First-principles data

According to PBE+D3(BJ), a neutral Se-on-W antisite in TaWS2Se2 (P3m1) (24-atom cell) has a density of states within about 0.4 eV of the Fermi level of 0.491 states/eV per atom.
At the LDA level, a two-dimensional crystal of trigonal HfSSe (No. 156) (2 layers thick) (remark: doubtful) shows an ionization potential of 6.0 eV.
According to MACE-MPA-0 (machine-learned potential), Ti substituting for Nb in TaNbCN (R3m) (1 in 7) has a substitution energy of -1.3 eV.
At the AM05 level, tetragonal ordered Mo0.5W0.5FeGa2Ge2 (No. 121) (remark: doubtful: it includes the strain energy of another functional's geometry) shows a formation energy of 0.0 eV per atom.
At the r2SCAN level, a sheet of In5GaSe6 (remark: doubtful) shows an ionization potential of 6.2 eV.
According to PET-OMat-S (machine-learned potential), orthorhombic ordered Ga0.25Al0.75Sb0.75As0.25 (No. 38) has a formation energy of -0.2 eV per atom.
According to PBEsol, the (001) surface of rock-salt PbSe (Fm-3m) (15.4 Å film) has a mean distance to the nearest neighbour of 2.933 Å, a distance between the film's outermost nuclei of 12.08 Å and a shortest distance between two atoms of 2.883 Å.
According to PBE+D3(BJ), a two-dimensional crystal of monoclinic SbNbS4 (No. 10) (2 layers thick) has a mean distance to the nearest neighbour of 2.476 Å, a height between the outermost atoms of 8.547 Å and a mean spacing of the layers of 5.590 Å.